DFT results

At the r2SCAN level, orthorhombic Sc3Co (Cmcm) shows an average Co Bader charge of -2.79 e.

According to HSE06 + SOC, negative charge carriers (e⁻) in trigonal HfZr2Se6 (P-3m1) has a maximum power factor divided by relaxation time at 300 K of 17 ×10¹⁰ W/(m K² s), a maximum power factor divided by relaxation time at 600 K of 49 ×10¹⁰ W/(m K² s) and a maximum power factor divided by relaxation time at 900 K of 87 ×10¹⁰ W/(m K² s).

According to r2SCAN, orthorhombic Mg2AuGe (Pmmn) has a size of the Au NMR quadrupolar coupling C_Q of 11.0 MHz and a maximum gold nuclear quadrupole resonance (NQR) frequency of 5.53 MHz.

At the HSE06 level, rhombohedral Li4CuPu3S8 (R-3m) shows a calculated band-gap energy of 0.23 eV.